Calculated properties

adsorbate-free TiN(100) paired with non-crystalline Al2O3 bearing 7.2 OH per square nanometre, initial uptake of bis(tert-butylimido)bis(dimethylamido)molybdenum after the inhibitor pyridine (100 Pa; a layer with a one-molecule gap in each cell wherever it stays), precursor pressure of 10 Pa by transition-state theory on r2SCAN+rVV10 (no better than guessing on published processes) (remark: this method missed its lab check on sticking probabilities; first steps on ideal surfaces, not a film's selectivity; one patch of a glass that a learned potential made; the limits are for a further step that takes 1 s or no time; the slab has a lower form; this approach missed its lab check on selectivity; uptake on TiN(100) is rough) -> lower limit of log10 of the uptake rate on TiN(100) over that on Al2O3 at 150 °C -26.9, lower limit of log10 of the uptake rate on TiN(100) over that on Al2O3 at 250 °C -26.1, lower limit of log10 of the uptake rate on TiN(100) over that on Al2O3 at 350 °C -25.0, upper limit of lg(R_TiN(100)/R_Al2O3) at T = 150 °C -18.2, upper limit of lg(R_TiN(100)/R_Al2O3) at T = 250 °C -16.9, upper limit of lg(R_TiN(100)/R_Al2O3) at T = 350 °C -15.4